crystal  space group  system  method  ⁷³Ge quadrupolar coupling constant [MHz]  η_Q  ∫(ρ↑ − ρ↓) dV over the atom's Voronoi cell [electrons]  N_s↑ − N_s↓ in the atom's PAW sphere [electrons]  l = 1 component of the spin population in the atom's PAW sphere [electrons]
rutile GeO2  P42/mnm  substitutional Cr impurity at the Ge site, charge -1, spin 3/2, about D2h symmetry, nucleus: Ge with 6 O at 1.86 to 1.94 Å, 3.41 Å from the atom with the most spin, mean of 4 alike  HSE  12.1  0.26  0.002  0.001  0.001